Simulation summary

crystal; space group; case; functional; result
cubic Nb6RhPd; Pm-3; -; r2SCAN; "density 9.27 g/cm³; energy above competing phases 14 meV/atom; cohesive energy 6.26 eV/atom; states at Fermi level 0.82 per eV per atom"
orthorhombic HfTi2P; Cmcm; -; r2SCAN; "density 7.66 g/cm³; energy above competing phases -23 meV/atom; cohesive energy 5.72 eV/atom; states at Fermi level 0.71 per eV per atom"
tetragonal HfNi2; I4/mmm; -; r2SCAN; "density 11.88 g/cm³; energy above competing phases 124 meV/atom; cohesive energy 5.62 eV/atom; states at Fermi level 0.78 per eV per atom"
rhombohedral Zr8C5; R-3m; spin-restricted; r2SCAN; "density 6.27 g/cm³; cohesive energy 7.26 eV/atom; states at Fermi level 0.299 per eV per atom"
V3W3Si2; R32; -; r2SCAN; "density 11.49 g/cm³; energy above competing phases -10 meV/atom; cohesive energy 6.31 eV/atom; states at Fermi level 0.37 per eV per atom"
tetragonal MnGe2; I4/mcm; -; r2SCAN; "density 7.28 g/cm³; energy above competing phases 172 meV/atom; cohesive energy 3.59 eV/atom; states at Fermi level 0.46 per eV per atom"
orthorhombic MgCrB4; Pbam; -; r2SCAN; "density 3.67 g/cm³; energy above competing phases -21 meV/atom; cohesive energy 5.27 eV/atom"
BaSrZnWO6; I-4; -; r2SCAN; "density 7.28 g/cm³; energy above competing phases 12 meV/atom; cohesive energy 5.71 eV/atom"
tetragonal Zr4NiZn; P4/mcc; -; r2SCAN; "density 7.06 g/cm³; energy above competing phases 22 meV/atom; cohesive energy 5.05 eV/atom; states at Fermi level 1.09 per eV per atom"
dehydroxylated pyrophyllite (Al2Si4O11); -; -; r2SCAN+rVV10; "density 2.62 g/cm³; energy above competing phases 56 meV/atom; cohesive energy 6.52 eV/atom"
Hf2PtCu; Fm-3m; -; r2SCAN; "density 14.57 g/cm³; energy above competing phases 120 meV/atom; cohesive energy 6.15 eV/atom; states at Fermi level 0.94 per eV per atom"
SrLaO2Br; Cmcm; -; r2SCAN; "density 4.92 g/cm³; energy above competing phases 14 meV/atom; cohesive energy 5.72 eV/atom"